## zirconium silver oxide Zr3AgO in Pm-3m
DFT-r2SCAN results
V_zz(Zr): -1.52 ×10²¹ V/m²
asymmetry parameter of the electric field gradient at Zr: 0.00
abs(C_Q) for Zr: 6.47 MHz
position of the highest-frequency peak in the zirconium NQR spectrum: 1.94 MHz
V_zz(Ag): 0.00 ×10²¹ V/m²
V_zz(O): 0.00 ×10²¹ V/m²

## Mg8Cu2In in C2/m
DFT-r2SCAN results
worst-axis resistivity scaling figure of merit ρ_0 × λ: 15.1 ×10⁻¹⁶ Ω m²

## Mn-Fe-Ru-Ga compound MnFeRu4Ga2 in P4/mmm
DFT-r2SCAN results
plasma frequency ω_p: 2.82 eV
root-mean-square Fermi velocity: 2.75 ×10⁵ m/s
resistivity–mean free path product (ρλ): 18.6 ×10⁻¹⁶ Ω m²
smallest principal plasma frequency: 2.59 eV
max. plasma freq.: 2.93 eV
resistivity × MFP along the best axis: 17.3 ×10⁻¹⁶ Ω m²

## Zr-Pd-Au-Al compound Zr2PdAu3Al2 in P3m1
DFT-r2SCAN results
electron occupation of the 3p subshell per aluminum atom: 2.5
band center ε_3p − E_F of occupied Al states: -3.44 eV

## C7H3NO6U in P21/c
DFT-HSE06 results
calculated band gap: 4.19 eV

## Ag-Au-Al compound Ag2Au8Al in C2/m
DFT-r2SCAN results
absorptive part of the interband relative permittivity at 0.5 eV: 100
absorptive part of the interband relative permittivity at 0.75 eV: 57
absorptive part of the interband relative permittivity at 1 eV: 27
absorptive part of the interband relative permittivity at 1.25 eV: 13
absorptive part of the interband relative permittivity at 1.5 eV: 7.5
absorptive part of the interband relative permittivity at 2 eV: 3.9

## W-Mn-Fe compound WMnFe in Imma
DFT-r2SCAN results
V_zz(W): 1.65 ×10²¹ V/m²
asymmetry parameter of the electric field gradient at W: 0.33
V_zz(Mn): -1.24 ×10²¹ V/m²
asymmetry parameter of the electric field gradient at Mn: 0.61
abs(C_Q) for Mn: 9.86 MHz
position of the highest-frequency peak in the manganese NQR spectrum: 2.78 MHz

## Mg-Ni-Ir compound MgNi2Ir in Cmmm
DFT-r2SCAN results
CIELAB lightness L*: 83
a*: 1
CIE b*: 5
chroma C*: 5